{"formula": "SnSeS", "sg": "P21/c", "xc": "r2SCAN+rVV10", "density [g/cm³]": 4.38, "energy above competing phases [meV/atom]": 99, "cohesive energy [eV/atom]": 3.47}
{"formula": "Ga5As3Se3", "sg": "Cm", "xc": "r2SCAN", "density [g/cm³]": 5.13, "energy above competing phases [meV/atom]": 14, "cohesive energy [eV/atom]": 3.32}
{"formula": "K2MoO4", "sg": "C2/m", "xc": "r2SCAN", "density [g/cm³]": 3.12, "energy above competing phases [meV/atom]": -135, "cohesive energy [eV/atom]": 4.95, "experimental value": "density = 3.105 g/cm³ (monoclinic, X-ray powder diffraction)"}
{"formula": "CaB2C2", "sg": "I4/mcm", "xc": "r2SCAN", "density [g/cm³]": 2.70, "energy above competing phases [meV/atom]": -71, "cohesive energy [eV/atom]": 6.37}